DFT results

## rhombohedral ordered Sn0.25Ge0.75 (space group R-3), (11-20) face, d_slab = 15.5 Å
r²SCAN+SOC results
theoretical band gap: 0.00 eV